amorphous SiO2 with 4.1 Si-CH3 per nm², band of the antisymmetric C-H stretch of CH3 bonded to Si (11 modes per cell), 1.5 nm² per periodic cell | rev-vdW-DF2 (remark: not checked against measurements; one small patch, and a learned potential made the glass) | absolute IR intensity A per cell (E-field perpendicular to the surface): 7.2 km/mol
bare Si(001)-2×1, band of the bend of SiH bonded to two Si and Sn (the lower in wavenumber of 2 such; one mode per cell) at the reacting site after the step SiH4(g) → SiH3* + H* (at the two atoms of one dimer (bare Si and bare Sn)), 2.4 nm² per periodic cell | GGA-PBEsol (remark: not checked against measurements; the product may have lower forms) | absolute IR intensity A per cell (E-field perpendicular to the surface): 0.1 km/mol